Computed values

Calculations on the reaction [C4H9O3P]H* + RuCp2 → [C4H9O3P]Ru(C5H5)* + CpH (RuCp2 = bis(cyclopentadienyl)ruthenium) at a full inhibitor layer of butylphosphonic acid (bound by BuPO3H2 + OH* → PC4H10O3* + H2O; 3.4 per nm²) on amorphous SiO2 surface with an OH density of 4.1 nm⁻² (1.45 nm² cell) with optB88-vdW//r²SCAN+rVV10 (remark: not checked against measurements; one patch of a glass that a learned potential made; the slab has a lower form) yield a transition-state energy (relative to the separated reactants) of 1.55 eV, an activation barrier (from the adsorbed state) of 2.58 eV, a reaction energy (from the separated reactants to the adsorbed products) of 0.30 eV and a reaction energy (from the separated reactants to the separated products) of 1.42 eV.